Q: What does DD-PBE0 on HSE06 geometries give for a C dopant on a N site complexed with a Be dopant on an Al site in wurtzite aluminum nitride (P6_3mc) (charge -1, spin 1/2, about C3v symmetry, nucleus: Al with 4 N at 1.89 to 1.90 Å, 4.79 Å from the atom with the most spin, mean of 3 alike) (remark: the isotropic part lacks core polarization)?
A: The isotropic ²⁷Al hyperfine coupling a is 7.87 MHz and the axial ²⁷Al hyperfine coupling b (A∥ = a + 2b) is 1.04 MHz.